First-principles data

AlEt3 adsorbed on aminated monoclinic HfO2(001), with 3.8 bridging NH2 and 3.8 bridging OH per nm², coverage 0.95 per nm², intact | r²SCAN+rVV10 (remark: the surface is metastable, as it has a lower form) | shortest bond from adsorbate Al to surface O 1.92 Å | largest change in Al-C bond length on adsorption 0.051 Å